First-principles data

compound, method, remark, "surface reaction energy ΔE, each adsorbate in its own cell [eV]"
formation of SiN(C(CH3)(NCH(CH3)2))(CH(CH3)2)* and I* from SiIN(C(CH3)(NCH(CH3)2))(CH(CH3)2)* on the CoSi2(110) surface terminated by Co and Si atoms, rev-vdW-DF2, not checked against measurements, -0.97